Calculated properties

Calculations on the initial uptake of MoCl5 after the inhibitor butanal (100 Pa; a full layer wherever it stays) on bare Mo(110) versus amorphous TiO2 with 4.1 OH per nm² (precursor at 10 Pa) with transition-state theory on r2SCAN+rVV10 (no better than guessing on published processes) (remark: this method missed its lab check on sticking probabilities; first steps on ideal surfaces, not a film's selectivity; one patch of a glass that a learned potential made; this approach missed its lab check on selectivity; uptake on Mo(110) is rough; uptake on TiO2 is rough) yield a base-10 logarithm of the uptake rate on Mo(110) relative to TiO₂ at 250 °C of -0.6.